DFT results

1. SiH2F/Rh(211): rev-vdW-DF2 (remark: a bond is so stretched that an adsorbate may be little more than its pieces; some starts fell apart, so it may be short-lived) shortest bond from adsorbate Si to surface Rh 2.32 Å, shortest bond from adsorbate H to surface Rh 1.63 Å, F-Si bond length within the adsorbate 1.63 Å, Si-H bond length within the adsorbate 1.49 Å